When Al₂GaSrSi in P3̄m1, #164 (-2% uniaxial strain along [1-100]) is calculated with RPBE, the electronic DOS in a window of about ±0.2 eV centered on the Fermi energy is 0.282 states/eV per atom.
When Ni₃Pd₂CoFe₂ in Pmm2, #25 is calculated with GGA-PBE, the electronic DOS in a window of about ±0.2 eV centered on the Fermi energy is 0.730 states/eV per atom, the spin polarisation of the electronic states near the Fermi level is -60.01 % and the highest spin moment of any atom is 3.050 μ_B.
When NbScS₄ in I4̄m2, #119 (at 3 GPa) is calculated with GGA-PBE (remark: doubtful), the electronic DOS in a window of about ±0.2 eV centered on the Fermi energy is 0.176 states/eV per atom.
When PtCo₂Fe in Pmm2, #25 (+2.4% uniaxial strain along [010]) is calculated with r²SCAN, the electronic DOS in a window of about ±0.2 eV centered on the Fermi energy is 0.725 states/eV per atom, the spin polarisation of the electronic states near the Fermi level is -61.36 % and the highest spin moment of any atom is 3.000 μ_B.
When FeBiO₃ in R3m, #160 (at 8 GPa) is calculated with GGA-PBEsol, the electronic DOS in a window of about ±0.2 eV centered on the Fermi energy is 0.562 states/eV per atom, the spin polarisation of the electronic states near the Fermi level is -67.83 % and the highest spin moment of any atom is 2.346 μ_B. Measurements on FeBiO3 (R3c) at ambient pressure find an ordered moment of 3.8 μB (for Fe, approximate).
We ran GGA-PBEsol on Hg₂Pd₂Y₃Li in R3̄m, #166 and found that its electronic DOS in a window of about ±0.2 eV centered on the Fermi energy is 0.778 states/eV per atom.
We ran GGA-PBE on RuNbPb₂O₆ in P4/mmm, #123 (-2.25% biaxial strain in the (001) plane) and found that its electronic DOS in a window of about ±0.2 eV centered on the Fermi energy is 0.254 states/eV per atom, its spin polarisation of the electronic states near the Fermi level is -44.72 %, its highest spin moment of any atom is 0.826 μ_B, its E_strain is 16.91 meV/atom and its average of the two in-plane principal stresses (tension taken as positive) is -9.213 GPa.
When CoAl in R3̄m, #166 is calculated with GGA-PBEsol, the electronic DOS in a window of about ±0.2 eV centered on the Fermi energy is 0.954 states/eV per atom, the average band velocity magnitude at EF is 3.313 10⁵ m/s, the spin polarisation of the electronic states near the Fermi level is -22.88 % and the highest spin moment of any atom is 0.604 μ_B.